At the SevenNet-l3i5 (machine-learned potential) level, PtNiGeSi (Pmn2_1) shows a lowest zone-center optical phonon frequency (negative if imaginary) of 61.14 cm^-1.

According to DFT-PBE, the (100) surface of PtPdSi2 (Pmn21) (5.3 Å film) has a mean density of states in a window of roughly ±0.2 eV centred on E_F of 0.435 states/eV per atom.

At the MACE-MPA-0 (machine-learned potential) level, V_O^0 in Si2N2O (disilicon dinitride oxide) (Cmc2_1) (40-atom simulation cell, with respect to the elemental phases) shows a defect formation enthalpy ΔH_f of 6.1 eV.

According to DFT (LDA), GaAlAs2 (Cm) has a calculated largest energy gap near the Fermi level of 0.780 eV and a calculated energy of the lowest unoccupied state relative to the highest occupied state of 0.780 eV.

At the DFT-PBEsol level, a L12 AlFe3(111) slab (Pm-3m) (film thickness 10.4 Å) shows a total magnetic moment per atom of 1.6 μ_B/atom.

At the DFT-PBEsol level, Pb_Li in LiCNS (P6_3mc) (1/8 substitution) shows a lattice constant a of 4.262 Å, a cell parameter along the c axis of 11.05 Å, a mean nearest-neighbor distance d_NN of the dopant site of 2.311 Å and a change in average atomic volume of 6.996 %.

According to DFT-PBE, a (10-10) slab of MnBi (manganese bismuth) (P6_3/mmc) (film thickness 7.5 Å) has a total magnetic moment per atom of 1.8 μ_B/atom.

At the DFT-PBEsol level, the (010) surface of NaHfGa8 (C2/m) (4.5 Å film) shows a mean density of states in a window of roughly ±0.2 eV centred on E_F of 0.451 states/eV per atom.